Calculated properties

transition-state theory on optB88-vdW//r2SCAN+rVV10 (no better than guessing on published processes) gives the initial uptake of GeCl4 with no inhibitor on bare Si0.5Ge0.5(100), with buckled dimers (p(2×2)) versus amorphous SiO2 with 4.1 OH per nm² (precursor at 10 Pa) (remark: r2SCAN+rVV10 missed its lab check on sticking probabilities; first steps on ideal surfaces, not a film's selectivity; one patch of a glass that a learned potential made; the reference surface relaxed to a lower form; the slab has a lower form; this approach missed its lab check on selectivity; uptake on SiO2 may be too high) a log10 of the uptake rate on bare SiGe over that on SiO2 (400 °C) of 5.6, a log10 of the uptake rate on bare SiGe over that on SiO2 (500 °C) of 5.0 and a log10 of the uptake rate on bare SiGe over that on SiO2 (600 °C) of 4.6.